triclinic AuCu4PO4 (P-1) by r2SCAN+rVV10 -> theoretical density 7.75 g/cm3, formation energy ΔEcp relative to the most competing phases 36 meV/atom
tetragonal Al3AgAs2Se2 (P-4m2) by r2SCAN meta-GGA -> theoretical density 4.33 g/cm3, formation energy ΔEcp relative to the most competing phases 18 meV/atom, cohesion energy 3.72 eV/atom
monoclinic Ni3Ca6LiO12 (C2) by r2SCAN meta-GGA -> theoretical density 4.18 g/cm3, formation energy ΔEcp relative to the most competing phases 5 meV/atom, cohesion energy 5.16 eV/atom
orthorhombic AuMg (Pnma) by r2SCAN meta-GGA -> theoretical density 10.47 g/cm3, cohesion energy 3.12 eV/atom, DOS at EF 0.278 per eV per atom
orthorhombic SnHgRb2 (Cmcm) by r2SCAN meta-GGA -> theoretical density 4.86 g/cm3, formation energy ΔEcp relative to the most competing phases -10 meV/atom, cohesion energy 1.62 eV/atom
monoclinic Ir3ZrRhBi3O14 (C2) by r2SCAN meta-GGA -> theoretical density 10.02 g/cm3, formation energy ΔEcp relative to the most competing phases 33 meV/atom, cohesion energy 5.01 eV/atom, DOS at EF 0.36 per eV per atom
monoclinic Mg3Sr2O5 (C2/m) by r2SCAN meta-GGA -> theoretical density 4.32 g/cm3, formation energy ΔEcp relative to the most competing phases 76 meV/atom, cohesion energy 5.19 eV/atom
HfSi3 (Pmma) by r2SCAN meta-GGA -> theoretical density 6.04 g/cm3, formation energy ΔEcp relative to the most competing phases 55 meV/atom, cohesion energy 5.47 eV/atom, DOS at EF 0.15 per eV per atom
trigonal Zn3CuMg (P3) by r2SCAN meta-GGA -> theoretical density 6.44 g/cm3, formation energy ΔEcp relative to the most competing phases 65 meV/atom, cohesion energy 2.10 eV/atom, DOS at EF 0.32 per eV per atom
orthorhombic Fe2NiO4 (Imma) by r2SCAN meta-GGA -> theoretical density 5.38 g/cm3, formation energy ΔEcp relative to the most competing phases 30 meV/atom, cohesion energy 5.17 eV/atom; vs lab value: Fe2NiO4 (spinel, Fd-3m): density = 5.38 g/cm³ (298 K)
monoclinic FeNiHTeO6 (P21) by r2SCAN+U -> theoretical density 5.64 g/cm3
hexagonal IrMnGe (P63/mmc) by r2SCAN+rVV10 -> theoretical density 12.28 g/cm3, formation energy ΔEcp relative to the most competing phases 67 meV/atom, cohesion energy 5.40 eV/atom, DOS at EF 0.37 per eV per atom
orthorhombic ZrPd2CoO6 (Pmc21) by r2SCAN+U -> theoretical density 6.61 g/cm3, formation energy ΔEcp relative to the most competing phases 101 meV/atom, DOS at EF 0.11 per eV per atom
Mn2NiCuAl2 (C2/m) by r2SCAN meta-GGA -> theoretical density 5.86 g/cm3, formation energy ΔEcp relative to the most competing phases 69 meV/atom, cohesion energy 4.00 eV/atom, DOS at EF 0.52 per eV per atom
tetragonal RuTiO4 (I41/a) by r2SCAN meta-GGA -> theoretical density 5.60 g/cm3, formation energy ΔEcp relative to the most competing phases 44 meV/atom, cohesion energy 5.94 eV/atom
SiBOF5 (P21/m) by r2SCAN+rVV10 -> theoretical density 2.43 g/cm3, formation energy ΔEcp relative to the most competing phases 29 meV/atom, cohesion energy 5.40 eV/atom
cubic WV (Fd-3m) by r2SCAN meta-GGA -> theoretical density 13.37 g/cm3, cohesion energy 6.40 eV/atom, DOS at EF 0.955 per eV per atom
rhombohedral BaC2 (R-3m) by r2SCAN meta-GGA -> theoretical density 4.63 g/cm3, formation energy ΔEcp relative to the most competing phases 110 meV/atom, cohesion energy 5.78 eV/atom; vs lab value: BaC2 (tetragonal, I4/mmm): density = 3.895 g/cm³ (X-ray)
orthorhombic GaZnSe2 (Cmc21), NM calculation by r2SCAN+rVV10 -> theoretical density 5.09 g/cm3, cohesion energy 3.25 eV/atom
tetragonal AlMnPt2 (I4/mmm) by r2SCAN meta-GGA -> theoretical density 13.51 g/cm3, formation energy ΔEcp relative to the most competing phases 28 meV/atom, cohesion energy 5.45 eV/atom, DOS at EF 0.26 per eV per atom
triclinic MoCu2O5 (P-1) by r2SCAN meta-GGA -> theoretical density 5.75 g/cm3, cohesion energy 4.84 eV/atom
GaSi5 (P-6m2) by r2SCAN meta-GGA -> theoretical density 2.85 g/cm3, formation energy ΔEcp relative to the most competing phases 274 meV/atom, cohesion energy 4.09 eV/atom, DOS at EF 0.37 per eV per atom
orthorhombic Sr2ZnO6Se (Pca21) by r2SCAN+rVV10 -> theoretical density 4.62 g/cm3, formation energy ΔEcp relative to the most competing phases 36 meV/atom, cohesion energy 4.61 eV/atom
rhombohedral NbAlAgAcO6 (R3) by r2SCAN meta-GGA -> theoretical density 7.70 g/cm3, formation energy ΔEcp relative to the most competing phases 97 meV/atom, cohesion energy 6.18 eV/atom